Calculated properties

* FeCo2Ni (space group R3m), Ga substituting for Ni, 25% Ga: optB88-vdW density of states within about 0.4 eV of the Fermi level 1.121 states/eV per atom, spin polarisation near the Fermi level -37.92 %, net spin moment of the cell 22.82 μB, largest spin moment on one atom 2.254 μB